Relaxed structures from a DFT study of interstitial O near the interface of SiO2 on Si0.5Ge0.5(001) strained to Si

They can include metastable forms and reference structures, such as a clean host or a free molecule. Learned potentials proposed many of the starting structures, and made any amorphous part.

A periodic cell (Ge44H6O70Si89, charge -2), relaxed in r2SCAN:
209
Lattice="10.8886 0 0 0 10.8886 0 0.5626 0.159 30.5215" pbc="T T T"
O 2.86 8.152 0.122
O 8.372 2.662 0.252
Si 4.38 4.162 0.65
Si 1.684 7.087 0.591
Si 3.934 9.313 0.612
Si 1.303 1.219 0.711
Si 9.126 9.096 0.735
Si 7.271 1.542 0.763
Si 7.496 7.333 0.758
Si 9.439 3.772 0.852
Si 2.779 5.394 1.876
Ge 5.61 8.21 1.935
Ge 5.705 2.788 2.043
Si 8.3 5.479 2.002
Ge 0.125 8.223 1.961
Si 2.802 10.854 1.998
Si 8.264 10.808 2.107
Ge 0.096 2.613 2.18
Ge 4.194 6.745 3.309
Ge 4.213 1.363 3.351
Si 1.524 4.064 3.394
Ge 9.71 6.77 3.426
Si 1.484 9.527 3.432
Si 7.009 4.131 3.475
Si 6.872 9.531 3.475
Ge 9.611 1.235 3.558
Si 2.864 8.145 4.75
Si 2.878 2.735 4.776
Ge 5.533 5.392 4.827
Si 8.294 8.163 4.786
Si 8.309 2.729 4.857
Ge 0.163 5.369 4.852
Ge 0.133 10.775 4.93
Ge 5.524 10.869 4.865
Ge 1.546 1.353 6.21
Si 4.176 4.035 6.242
Ge 1.562 6.778 6.226
Ge 6.958 6.782 6.197
Si 4.152 9.477 6.215
Ge 6.957 1.353 6.255
Si 9.658 4.03 6.252
Si 9.602 9.442 6.272
Si 8.28 5.37 7.595
Ge 5.569 8.158 7.617
Si 2.832 10.821 7.612
Ge 0.155 2.7 7.655
Ge 5.565 2.719 7.665
Si 2.854 5.368 7.655
Ge 11.02 8.123 7.651
Si 8.281 10.814 7.652
Ge 4.172 1.288 9.032
Si 6.978 4.053 9.038
Ge 9.61 6.715 9.025
Si 1.509 9.498 9.027
Si 6.945 9.467 9.049
Ge 9.644 1.298 9.057
Si 1.521 4.028 9.07
Ge 4.204 6.756 9.053
Si 8.296 2.699 10.436
Ge 10.958 5.316 10.449
Si 8.294 8.114 10.43
Si 2.835 8.159 10.419
Ge 5.53 10.765 10.44
Si 2.881 2.691 10.453
Ge 5.623 5.381 10.467
Ge 11.032 10.794 10.479
Ge 6.932 1.29 11.785
Si 4.229 4.036 11.838
Ge 1.461 6.762 11.77
Si 9.619 9.43 11.836
Ge 1.571 1.29 11.875
Si 9.598 3.996 11.91
Ge 7.016 6.748 11.924
Si 4.162 9.441 11.881
Si 2.854 5.428 13.118
Ge 5.599 2.672 13.241
Si 8.238 10.761 13.162
Ge 11.046 2.673 13.251
Ge 5.561 8.119 13.287
Ge 10.953 8.061 13.259
Si 2.876 10.777 13.328
Si 8.305 5.328 13.389
Ge 9.618 1.194 14.531
Si 1.593 4.085 14.519
Ge 4.17 6.681 14.645
Si 1.494 9.351 14.628
Ge 4.22 1.326 14.721
Si 6.915 3.974 14.743
Si 6.942 9.49 14.654
Ge 9.67 6.705 14.847
Si 3.218 3.133 15.913
Si 10.976 10.68 15.891
Si 8.431 2.643 16.002
Ge 5.032 4.837 15.98
Ge 0.453 5.391 16.136
Si 2.884 8.119 16.085
Si 8.167 8.124 16.097
Ge 5.708 10.92 16.133
O 1.138 0.846 16.587
Si 10.2 3.628 17.205
Si 9.447 9.625 17.33
Si 4.071 9.69 17.332
O 2.499 2.807 17.403
Si 7.418 1.126 17.471
Si 1.02 2.098 17.61
Si 2.066 6.537 17.653
Ge 6.817 7.22 17.883
H 3.104 10.683 17.876
O 8.485 10.84 17.895
O 3.396 5.84 18.337
Si 5.048 5.443 18.358
O 5.276 3.772 18.497
H 9.799 4.036 18.563
O 10.106 8.876 18.619
O 6.994 1.867 18.848
O 1.058 6.994 18.842
Si 5.394 8.765 18.966
O 0.645 1.417 19.05
Si 6.524 3.317 19.438
O 7.808 4.316 19.471
O 9.401 6.41 19.469
Si 10.532 7.534 19.458
Si 7.705 5.972 19.721
O 5.817 5.77 19.804
O 5.999 10.053 19.819
O 4.5 7.987 20.113
Si 11.058 1.311 20.588
O 9.449 1.281 20.931
O 5.992 3.037 20.939
O 10.955 8.112 20.935
O 0.727 10.77 21.154
O 0.759 2.637 21.278
Si 5.688 10.555 21.32
O 4.598 0.856 21.406
O 7.827 6.305 21.358
O 3.35 3.14 21.456
Si 4.575 7.862 21.716
Si 4.76 2.426 21.755
Si 10.901 9.459 21.807
O 7.076 0.265 21.892
O 1.651 5.065 21.945
Si 8.662 0.405 22.061
Si 1.886 3.446 22.08
O 9.337 9.824 22.073
O 3.064 7.439 22.154
O 5.088 9.334 22.219
O 5.527 6.806 22.483
Si 6.997 6.183 22.71
Si 2.372 6.177 22.874
O 6.939 4.637 23.231
O 0.726 9.201 23.24
O 5.156 2.623 23.323
O 8.852 1.073 23.533
O 1.711 2.901 23.593
O 3.514 5.331 23.665
O 7.668 7.029 23.945
O 1.345 6.743 23.99
Si 6.186 3.552 24.149
H 2.152 3.348 24.321
Si 0.654 8.131 24.435
O 10.024 7.798 24.811
Si 8.13 1.25 24.957
O 7.206 2.579 24.95
Si 3.939 5.168 25.197
Si 8.584 7.261 25.238
O 5.337 4.378 25.265
O 7.249 10.814 25.366
O 1.378 8.734 25.742
O 2.746 4.264 25.842
O 4.052 6.617 25.888
O 9.318 1.47 26.041
O 8.74 5.851 26.051
O 7.973 8.396 26.24
O 5.454 8.881 26.215
Si 6.908 9.604 26.398
H 2.831 10.699 26.398
O 0.758 2.707 26.674
Si 4.557 7.73 26.939
Si 2.148 9.512 26.922
Si 2.028 3.597 27.119
Si 10.153 2.262 27.158
O 9.365 3.642 27.519
Si 8.965 5.22 27.518
O 3.257 8.483 27.553
O 3.114 2.654 27.855
O 6.921 10.258 27.89
O 5.257 4.222 27.955
O 1.607 4.803 28.096
O 5.414 6.913 28.067
O 1.083 9.989 28.052
O 10.165 6.061 28.247
O 5.376 1.507 28.274
O 7.587 5.378 28.346
O 10.345 1.215 28.393
Si 4.558 2.874 28.539
Si 6.008 5.508 28.623
Si 6.157 0.271 28.987
Si 0.574 5.551 29.078
Si 11.004 10.779 29.076
O 9.896 9.748 29.675
O 1.403 6.743 29.786
H 7.762 7.266 29.848
O 5.108 10.224 29.803
O 7.249 0.933 29.969
O 4.405 3.165 30.126
O 10.927 4.475 30.147
H 2.44 2.259 30.219
O 5.747 5.42 30.229
O 0.927 0.321 30.403

A periodic cell (Ge44H6O70Si89, charge -2), relaxed in r2SCAN:
209
Lattice="10.8886 0 0 0 10.8886 0 0.5626 0.159 30.5215" pbc="T T T"
O 2.865 8.147 0.13
O 8.382 2.657 0.249
Si 4.397 4.146 0.643
Si 1.694 7.077 0.593
Si 3.94 9.308 0.615
Si 1.305 1.228 0.712
Si 7.495 7.331 0.736
Si 9.134 9.09 0.714
Si 7.28 1.54 0.765
Si 9.452 3.762 0.855
Si 2.782 5.375 1.864
Ge 5.611 8.198 1.928
Ge 5.712 2.782 2.046
Si 8.298 5.477 1.983
Ge 0.123 8.215 1.951
Si 2.8 10.854 1.991
Si 8.264 10.794 2.098
Ge 0.087 2.596 2.194
Ge 4.204 1.364 3.344
Ge 4.186 6.736 3.297
Si 1.516 4.059 3.388
Ge 9.695 6.771 3.415
Si 1.473 9.527 3.418
Si 7.008 4.133 3.465
Si 6.864 9.524 3.467
Ge 9.595 1.222 3.56
Si 2.847 8.138 4.729
Si 2.864 2.73 4.771
Si 8.292 2.723 4.846
Ge 0.144 5.364 4.839
Ge 5.519 5.383 4.813
Si 8.276 8.154 4.782
Ge 0.118 10.762 4.924
Ge 5.507 10.862 4.852
Ge 1.522 1.349 6.199
Ge 6.932 1.353 6.239
Si 4.159 4.034 6.231
Si 9.634 4.026 6.239
Ge 1.538 6.78 6.206
Ge 6.931 6.772 6.19
Si 4.125 9.473 6.194
Si 9.578 9.438 6.266
Ge 11.011 2.693 7.64
Si 2.825 5.37 7.633
Si 8.248 5.353 7.586
Ge 10.993 8.116 7.639
Ge 5.53 8.151 7.596
Si 2.801 10.81 7.596
Si 8.248 10.813 7.635
Ge 5.54 2.713 7.654
Ge 4.141 1.279 9.007
Ge 9.601 1.302 9.043
Si 1.487 4.033 9.041
Si 6.943 4.042 9.041
Ge 9.578 6.705 9.002
Ge 4.154 6.765 9.04
Si 1.47 9.497 9.018
Si 6.902 9.462 9.017
Si 2.843 2.69 10.407
Si 8.254 2.681 10.447
Ge 10.919 5.306 10.428
Ge 5.576 5.391 10.441
Si 8.251 8.108 10.386
Si 2.777 8.155 10.421
Ge 5.482 10.745 10.416
Ge 10.982 10.795 10.462
Ge 6.878 1.249 11.779
Ge 1.524 1.31 11.83
Si 4.173 4.04 11.789
Ge 1.389 6.76 11.774
Si 9.557 9.419 11.803
Si 9.562 4.002 11.902
Ge 6.973 6.764 11.887
Si 4.109 9.441 11.872
Si 2.799 5.416 13.091
Ge 5.549 2.684 13.174
Ge 11.018 2.679 13.238
Si 8.177 10.705 13.163
Ge 5.51 8.108 13.269
Ge 10.848 8.054 13.256
Si 2.805 10.801 13.285
Si 8.244 5.344 13.352
Ge 9.576 1.171 14.472
Si 1.54 4.112 14.531
Ge 4.133 1.393 14.643
Ge 4.173 6.602 14.604
Si 1.403 9.373 14.572
Si 6.843 3.995 14.667
Si 6.868 9.453 14.693
Ge 9.533 6.722 14.883
Si 8.396 2.666 15.877
Si 3.194 3.189 15.918
Si 2.849 8.113 15.91
Si 10.868 10.659 15.888
Ge 5.643 0.124 16.027
Ge 5.078 4.859 16.1
Ge 0.345 5.418 16.126
Si 7.975 8.054 16.273
O 1.006 0.848 16.579
Si 3.969 9.759 17.1
Si 10.123 3.616 17.178
Si 7.315 1.259 17.372
O 2.451 2.789 17.382
Si 9.272 9.689 17.392
Si 1.943 6.671 17.518
Si 0.971 2.1 17.606
H 2.953 10.709 17.619
O 8.338 10.96 17.881
Ge 6.593 7.279 18.249
O 3.19 5.912 18.265
H 9.604 3.994 18.509
O 6.871 2.179 18.636
O 1.008 7.332 18.663
Si 4.751 5.76 18.804
O 9.902 9.054 18.771
O 5.13 4.155 18.872
Si 5.08 9.019 18.928
O 0.665 1.417 19.053
Si 6.426 3.453 19.531
O 9.545 6.497 19.508
Si 10.577 7.75 19.476
O 5.737 10.352 19.64
O 7.642 4.536 19.678
Si 7.982 6.136 19.874
O 4.051 8.348 19.974
O 4.916 6.151 20.394
Si 11.127 1.296 20.603
O 9.521 1.231 20.917
O 6.014 2.863 20.971
O 11.047 8.189 20.96
O 0.857 10.795 21.193
O 0.803 2.62 21.298
Si 5.744 10.419 21.268
Si 4.627 7.514 21.396
O 7.864 6.454 21.465
O 3.409 2.951 21.563
O 7.217 10.944 21.668
O 4.718 0.685 21.782
Si 4.834 2.291 21.91
O 1.733 4.975 21.929
O 5.416 8.974 21.878
Si 11.059 9.503 21.898
Si 8.721 0.369 22.049
Si 1.948 3.369 22.132
O 3.123 7.321 22.073
O 9.517 9.865 22.244
O 5.517 6.72 22.653
Si 2.446 6.109 22.846
Si 7.009 6.233 22.829
O 7.115 4.65 23.276
O 0.914 9.186 23.293
O 5.277 2.669 23.424
O 8.715 1.154 23.471
O 1.713 2.862 23.652
O 3.532 5.236 23.685
O 1.403 6.685 23.953
O 7.715 7.086 24.031
Si 6.308 3.621 24.219
H 2.196 3.293 24.362
Si 0.766 8.075 24.451
O 10.118 7.793 24.803
Si 8.151 1.281 24.968
O 7.277 2.64 25.079
Si 3.999 5.183 25.205
O 5.454 4.501 25.288
Si 8.679 7.295 25.283
O 7.29 10.84 25.396
O 1.476 8.619 25.792
O 2.862 4.232 25.891
O 4.04 6.646 25.878
O 9.419 1.452 25.968
O 8.809 5.873 26.08
O 5.558 8.844 26.199
O 8.11 8.451 26.288
Si 6.984 9.606 26.414
H 2.834 10.683 26.361
O 0.818 2.704 26.653
Si 4.623 7.726 26.923
Si 2.211 9.484 26.931
Si 10.214 2.245 27.116
Si 2.082 3.582 27.132
O 9.415 3.615 27.49
Si 9.003 5.19 27.524
O 3.37 8.524 27.58
O 3.123 2.613 27.9
O 6.959 10.241 27.913
O 5.272 4.183 27.956
O 5.469 6.873 28.034
O 1.637 4.786 28.102
O 1.133 9.956 28.056
O 10.387 1.189 28.347
O 5.395 1.475 28.262
O 7.618 5.314 28.346
O 10.184 6.029 28.284
Si 4.58 2.838 28.548
Si 6.037 5.467 28.608
Si 6.177 0.254 28.993
Si 0.606 5.525 29.091
Si 11.042 10.765 29.053
O 9.924 9.747 29.661
O 1.425 6.731 29.786
H 7.751 7.262 29.828
O 5.126 10.213 29.812
O 7.257 0.934 29.974
O 4.447 3.124 30.137
O 10.975 4.449 30.169
O 5.759 5.399 30.215
H 2.439 2.306 30.254
O 0.954 0.331 30.379

A periodic cell (Ge44H6O70Si89, charge -1, net moment 1 μB), relaxed in r2SCAN:
209
Lattice="10.8886 0 0 0 10.8886 0 0.5626 0.159 30.5215" pbc="T T T"
O 2.87 8.15 0.138
O 8.389 2.66 0.255
Si 4.399 4.149 0.644
Si 1.698 7.08 0.595
Si 3.944 9.312 0.618
Si 1.309 1.23 0.715
Si 7.499 7.332 0.741
Si 9.137 9.091 0.719
Si 7.285 1.542 0.763
Si 9.46 3.765 0.855
Si 2.788 5.38 1.87
Ge 5.617 8.203 1.932
Ge 5.718 2.788 2.046
Si 8.306 5.48 1.987
Ge 0.129 8.219 1.954
Si 2.805 10.859 1.995
Si 8.27 10.799 2.1
Ge 0.097 2.604 2.197
Ge 4.211 1.371 3.346
Ge 4.195 6.74 3.3
Si 1.524 4.065 3.394
Ge 9.703 6.775 3.418
Si 1.48 9.532 3.421
Si 7.015 4.138 3.468
Si 6.871 9.529 3.469
Ge 9.604 1.228 3.559
Si 2.857 8.145 4.731
Si 2.875 2.738 4.777
Si 8.302 2.729 4.847
Ge 0.152 5.371 4.842
Ge 5.53 5.392 4.821
Si 8.287 8.162 4.784
Ge 0.127 10.77 4.927
Ge 5.516 10.87 4.852
Ge 1.532 1.355 6.202
Ge 6.942 1.358 6.238
Si 4.17 4.042 6.239
Si 9.644 4.033 6.24
Ge 1.548 6.786 6.207
Ge 6.944 6.783 6.196
Si 4.135 9.481 6.194
Si 9.589 9.446 6.269
Ge 11.023 2.703 7.641
Si 2.834 5.381 7.636
Si 8.262 5.363 7.588
Ge 11.006 8.124 7.639
Ge 5.542 8.166 7.599
Si 2.812 10.818 7.598
Si 8.258 10.822 7.636
Ge 5.556 2.719 7.655
Ge 4.154 1.289 9.008
Ge 9.614 1.31 9.042
Si 1.498 4.041 9.044
Si 6.958 4.05 9.04
Ge 9.593 6.715 9.005
Ge 4.167 6.778 9.039
Si 1.481 9.504 9.02
Si 6.915 9.476 9.024
Si 2.855 2.697 10.408
Si 8.273 2.695 10.448
Ge 10.937 5.318 10.434
Ge 5.588 5.4 10.435
Si 8.265 8.119 10.388
Si 2.794 8.168 10.425
Ge 5.497 10.765 10.425
Ge 10.993 10.802 10.46
Ge 1.536 1.316 11.827
Ge 6.901 1.267 11.786
Si 4.186 4.053 11.786
Ge 1.405 6.776 11.779
Si 9.569 9.431 11.804
Si 9.584 4.01 11.906
Ge 6.985 6.767 11.88
Si 4.122 9.457 11.877
Si 2.805 5.415 13.094
Ge 5.552 2.696 13.179
Ge 11.034 2.677 13.242
Si 8.195 10.718 13.17
Si 8.271 5.366 13.349
Ge 5.54 8.125 13.261
Ge 10.862 8.07 13.258
Si 2.808 10.811 13.29
Ge 9.596 1.176 14.481
Si 1.54 4.12 14.541
Ge 4.148 6.672 14.595
Si 1.409 9.39 14.578
Ge 4.159 1.382 14.651
Si 6.917 3.97 14.665
Si 6.889 9.457 14.693
Ge 9.553 6.736 14.88
Si 8.427 2.65 15.914
Si 3.162 3.142 15.929
Ge 5.032 4.804 15.903
Si 2.836 8.142 15.941
Si 10.879 10.666 15.902
Ge 5.658 0.112 16.034
Ge 0.342 5.42 16.133
Si 7.996 8.054 16.261
O 1.016 0.858 16.595
Si 3.98 9.773 17.124
Si 10.139 3.625 17.209
Si 7.321 1.236 17.383
O 2.46 2.784 17.408
Si 9.289 9.681 17.399
Si 1.932 6.665 17.517
Si 0.971 2.096 17.639
H 2.976 10.73 17.652
O 8.346 10.943 17.891
O 3.199 5.876 18.205
Ge 6.594 7.231 18.187
H 9.622 4.008 18.539
O 6.852 2.156 18.633
O 5.166 4.182 18.719
O 1.024 7.301 18.693
Si 4.719 5.763 18.834
O 9.924 9.036 18.765
Si 5.115 8.987 18.917
O 0.655 1.411 19.076
Si 6.408 3.458 19.484
O 9.539 6.49 19.493
Si 10.584 7.734 19.489
O 7.637 4.519 19.648
O 5.797 10.293 19.642
Si 7.98 6.116 19.855
O 4.086 8.29 19.943
O 4.894 6.095 20.41
Si 11.091 1.292 20.625
O 9.481 1.211 20.911
O 5.921 2.92 20.911
O 11.043 8.176 20.97
O 0.825 10.792 21.207
O 0.743 2.627 21.316
Si 5.721 10.418 21.271
O 7.841 6.444 21.437
Si 4.615 7.502 21.411
O 3.346 2.955 21.556
O 4.675 0.699 21.692
O 7.173 10.961 21.72
Si 4.781 2.302 21.872
O 1.686 4.981 21.946
O 5.351 8.988 21.89
Si 11.03 9.494 21.908
Si 8.696 0.353 22.061
Si 1.894 3.373 22.149
O 3.104 7.304 22.052
O 9.476 9.834 22.216
O 5.519 6.726 22.643
Si 7.007 6.216 22.82
Si 2.424 6.108 22.854
O 7.094 4.63 23.242
O 0.884 9.191 23.303
O 5.262 2.65 23.379
O 8.744 1.126 23.484
O 1.672 2.861 23.665
O 3.52 5.236 23.676
O 1.404 6.701 23.967
O 7.722 7.057 24.017
Si 6.289 3.597 24.189
H 2.153 3.289 24.38
Si 0.751 8.083 24.468
O 10.105 7.786 24.808
Si 8.149 1.267 24.971
O 7.261 2.618 25.044
Si 3.99 5.169 25.199
O 5.44 4.474 25.262
Si 8.668 7.28 25.285
O 7.284 10.827 25.391
O 1.456 8.638 25.802
O 2.852 4.217 25.881
O 4.042 6.628 25.878
O 9.401 1.454 25.985
O 8.802 5.861 26.084
O 5.542 8.841 26.195
O 8.087 8.434 26.281
Si 6.97 9.598 26.412
H 2.843 10.681 26.375
O 0.81 2.7 26.658
Si 4.615 7.717 26.922
Si 2.211 9.487 26.944
Si 10.207 2.243 27.127
Si 2.075 3.579 27.134
O 9.412 3.614 27.505
Si 9 5.189 27.534
O 3.359 8.507 27.58
O 3.117 2.618 27.908
O 6.95 10.238 27.91
O 5.266 4.188 27.955
O 5.468 6.875 28.035
O 1.632 4.795 28.092
O 1.143 9.962 28.075
O 5.394 1.48 28.267
O 10.179 6.032 28.293
O 10.386 1.188 28.358
O 7.614 5.314 28.355
Si 4.577 2.842 28.551
Si 6.034 5.47 28.61
Si 6.177 0.257 28.992
Si 0.607 5.528 29.09
Si 11.043 10.767 29.065
O 9.925 9.744 29.668
O 1.429 6.731 29.791
H 7.754 7.26 29.835
O 5.128 10.219 29.819
O 7.26 0.934 29.975
O 4.445 3.127 30.142
H 2.443 2.299 30.25
O 10.984 4.449 30.171
O 5.755 5.405 30.219
O 0.943 0.333 30.4

A periodic cell (Ge44H6O70Si89, charge -1, net moment 1 μB), relaxed in r2SCAN:
209
Lattice="10.8886 0 0 0 10.8886 0 0.5626 0.159 30.5215" pbc="T T T"
O 2.868 8.132 0.131
O 8.39 2.642 0.249
Si 1.697 7.069 0.613
Si 3.934 9.293 0.637
Si 1.311 1.204 0.745
Si 4.388 4.143 0.683
Si 9.116 9.076 0.727
Si 7.284 1.535 0.781
Si 7.493 7.313 0.755
Si 9.463 3.743 0.857
Si 2.778 5.37 1.891
Ge 5.61 8.183 1.939
Si 8.304 5.451 1.985
Ge 0.114 8.203 1.954
Si 2.8 10.825 2.018
Ge 5.711 2.765 2.062
Si 8.258 10.778 2.107
Ge 0.096 2.588 2.205
Ge 4.191 6.721 3.313
Ge 4.21 1.337 3.358
Si 1.523 4.038 3.405
Ge 9.7 6.745 3.416
Si 1.473 9.495 3.433
Si 7.022 4.109 3.471
Si 6.868 9.501 3.474
Ge 9.599 1.202 3.562
Si 2.846 8.108 4.737
Si 2.868 2.701 4.772
Si 8.293 2.697 4.846
Ge 0.138 5.33 4.845
Ge 5.523 5.351 4.817
Si 8.28 8.129 4.77
Ge 0.114 10.732 4.927
Ge 5.506 10.824 4.862
Ge 1.531 1.312 6.198
Ge 6.94 1.315 6.24
Si 4.161 3.995 6.233
Si 9.631 3.987 6.245
Ge 1.543 6.738 6.21
Ge 6.944 6.743 6.183
Si 4.125 9.431 6.204
Si 9.577 9.4 6.262
Ge 5.534 2.667 7.646
Ge 11.012 2.651 7.632
Si 2.819 5.315 7.629
Si 8.238 5.309 7.576
Ge 5.537 8.104 7.591
Ge 10.989 8.075 7.629
Si 2.796 10.762 7.593
Si 8.244 10.761 7.628
Ge 4.141 1.226 9.003
Ge 9.603 1.251 9.025
Si 1.488 3.977 9.04
Si 6.938 3.994 9.022
Ge 4.16 6.704 9.022
Ge 9.567 6.664 8.986
Si 1.469 9.447 9.01
Si 6.913 9.408 9.014
Si 2.835 2.624 10.399
Si 8.248 2.632 10.408
Ge 10.895 5.245 10.403
Ge 5.559 5.313 10.436
Si 2.79 8.097 10.385
Si 8.256 8.057 10.384
Ge 5.481 10.677 10.408
Ge 10.967 10.731 10.45
Ge 6.907 1.179 11.746
Ge 1.393 6.7 11.713
Ge 1.515 1.24 11.818
Si 4.169 3.945 11.796
Si 9.557 9.359 11.814
Si 9.531 3.942 11.875
Ge 6.962 6.7 11.861
Si 4.111 9.359 11.858
Si 2.751 5.327 13.035
Ge 5.543 2.541 13.162
Ge 10.973 2.604 13.195
Ge 10.897 8 13.222
Si 8.173 10.646 13.172
Si 8.217 5.284 13.327
Ge 5.524 8.043 13.264
Si 2.787 10.699 13.255
Ge 9.584 1.098 14.486
Si 1.472 4.041 14.479
Ge 4.096 6.561 14.534
Ge 4.139 1.21 14.64
Si 6.883 3.851 14.638
Si 1.425 9.303 14.591
Si 6.843 9.42 14.704
Ge 9.567 6.664 14.787
Ge 4.895 4.578 15.721
Si 3.081 2.985 15.79
Si 8.395 2.569 15.909
Si 2.867 8.045 15.945
Si 10.937 10.639 15.902
Ge 11.167 5.347 16.083
Si 8.184 8.121 16.133
Ge 5.593 10.879 16.159
O 1.11 0.792 16.598
Si 10.125 3.54 17.174
Si 4.031 9.519 17.335
Si 7.297 1.2 17.418
O 2.477 2.747 17.353
Si 1.863 6.569 17.431
Si 9.363 9.727 17.389
Si 0.998 2.058 17.603
Si 4.631 5.325 17.863
O 5.467 6.691 17.874
O 8.35 10.921 17.946
H 3.029 10.434 17.953
O 3.044 5.652 18.117
Ge 7.101 7.467 18.205
H 9.665 3.899 18.532
O 6.826 2.159 18.672
O 1.122 7.338 18.665
O 9.901 8.965 18.756
O 5.157 4.26 18.968
O 0.66 1.419 19.068
Si 5.378 8.807 19.075
Si 6.463 3.49 19.521
Si 10.701 7.752 19.488
O 7.72 4.532 19.598
O 9.76 6.427 19.618
Si 8.183 6.078 19.86
O 5.666 10.223 19.861
O 4.83 7.778 20.247
Si 11.123 1.418 20.625
O 11.171 8.301 20.938
O 9.515 1.367 20.97
O 6.058 3.033 21.011
O 0.827 2.791 21.21
O 0.841 10.936 21.275
O 7.957 6.389 21.442
Si 5.675 10.617 21.423
O 3.426 3.221 21.519
O 4.635 0.921 21.709
O 7.164 0.232 21.762
Si 4.814 2.512 21.899
Si 4.729 7.846 21.853
Si 11.037 9.601 21.892
O 1.736 5.171 21.952
Si 8.715 0.458 22.073
Si 1.939 3.549 22.088
O 9.455 9.905 22.108
O 3.199 7.484 22.234
O 5.201 9.335 22.307
O 5.671 6.763 22.591
Si 7.17 6.224 22.843
Si 2.45 6.237 22.94
O 7.156 4.672 23.32
O 0.823 9.286 23.317
O 5.233 2.803 23.431
O 8.784 1.139 23.537
O 1.697 2.984 23.579
O 3.564 5.362 23.726
O 1.402 6.818 24.014
O 7.845 7.127 23.998
H 2.167 3.357 24.332
Si 6.31 3.663 24.268
Si 0.768 8.214 24.521
Si 8.145 1.271 25.013
O 10.151 7.896 24.951
O 7.253 2.627 25.07
O 5.473 4.573 25.316
Si 3.991 5.209 25.267
Si 8.71 7.333 25.347
O 7.259 10.834 25.39
O 1.564 8.81 25.773
O 2.854 4.208 25.861
O 9.379 1.447 26.039
O 3.995 6.657 25.96
O 8.816 5.894 26.095
O 5.515 8.847 26.211
O 8.051 8.456 26.311
Si 6.935 9.622 26.439
H 2.93 10.79 26.537
O 0.8 2.699 26.641
Si 4.599 7.745 26.996
Si 2.252 9.581 27.015
Si 2.058 3.585 27.128
Si 10.205 2.256 27.161
O 9.412 3.637 27.496
Si 8.996 5.208 27.555
O 3.355 8.551 27.646
O 3.1 2.637 27.908
O 6.915 10.269 27.919
O 5.234 4.21 27.973
O 1.599 4.819 28.047
O 5.462 6.894 28.082
O 1.12 9.997 28.092
O 5.366 1.497 28.287
O 7.592 5.318 28.335
O 10.166 6.05 28.316
O 10.391 1.22 28.397
Si 4.552 2.859 28.578
Si 6.021 5.475 28.646
Si 6.148 0.275 29.025
Si 0.6 5.525 29.102
Si 11.019 10.78 29.107
O 9.899 9.746 29.668
O 1.441 6.71 29.796
H 7.745 7.245 29.847
O 5.107 10.22 29.832
O 7.247 0.946 29.98
O 10.979 4.417 30.15
H 2.446 2.235 30.245
O 4.412 3.144 30.16
O 5.764 5.389 30.248
O 0.914 0.316 30.444
